DFT results

Task: estimate the r²SCAN result for Bi_Ca in CaTi2O4 (Cmcm, orthorhombic) (1 in 6).
Answer: energy of substitution 7.1 eV

Q: What does PET-OMAD-S (machine-learned potential) give for In substituting for Sn (site 1 of 3) in Sn5Te6 (C2/m) (1 in 15) (remark: doubtful: it includes the strain energy of another functional's geometry)?
A: The energy of substitution is 0.0 eV.

Q: What does HSE give for Ge_Si (3-fold site) in Ca2RuSi2 (C2/m, monoclinic) (1 in 12)?
A: The energy of substitution is 0.2 eV.

Q: What does GGA-PBEsol give for Hf_Ca in CaAu2Al (P6_3/mmc, hexagonal) (1 in 8)?
A: The energy of substitution is 0.6 eV.

Task: estimate the r2SCAN+SOC result for Ir_Rh in Nb6MnRh (Pm-3, cubic) (1 in 4).
Answer: energy of substitution -0.8 eV

Task: estimate the r²SCAN result for Au substituting for Ti (site 1 of 2) in La4Ti3O12 (R-3) (1 in 6).
Answer: energy of substitution 11.3 eV

Q: What does PET-OMat-S (machine-learned potential) give for Pb_Ga in Sc4Co3Ga (P4/mmm, tetragonal) (1 in 4)?
A: The energy of substitution is 0.9 eV.

Task: estimate the optPBE-vdW result for Cu_Ga in ordered LaIn0.5Ga0.5 (P4/mmm, tetragonal) (1 in 8).
Answer: energy of substitution 0.9 eV

Q: What does r²SCAN give for B substituting for C (site 2 of 2) in 4H-SiC (P63mc) (1 in 16) (remark: doubtful)?
A: The energy of substitution is 2.4 eV.

Task: estimate the PET-OMat-S (machine-learned potential) result for Sn_Sb in RbKNaSb (F-43m, cubic) (1 in 8).
Answer: energy of substitution 1.4 eV

Q: What does r2SCAN+SOC give for Ti substituting for Ta in TaIrSi (Pnma) (1 in 8) (remark: doubtful: it includes the strain energy of another functional's geometry)?
A: The energy of substitution is -0.6 eV.

Q: What does BEEF-vdW give for Cd_Hg in AgHg2GaTe4 (I-42m, tetragonal) (1 in 8) (remark: doubtful: it includes the strain energy of another functional's geometry)?
A: The energy of substitution is -0.8 eV.

Q: What does r2SCAN+rVV10 give for Cu substituting for Pd in Ca5Pd2Ge (Fmmm) (1 in 8)?
A: The energy of substitution is 1.3 eV.

Q: What does GGA-PBEsol give for Cu_Ni in Cu3Au-type PtNi3 (1 in 24)?
A: The energy of substitution is 0.1 eV.

Task: estimate the HSE result for Cu_Au in Au3In4 (I-43d, cubic) (1 in 12) (remark: doubtful: it includes the strain energy of another functional's geometry).
Answer: energy of substitution 0.6 eV

Q: What does r2SCAN+SOC give for S substituting for Te (site 3 of 3) in Y8Sb3Te4 (C2/m) (1 in 8) (remark: doubtful: it includes the strain energy of another functional's geometry)?
A: The energy of substitution is -1.3 eV.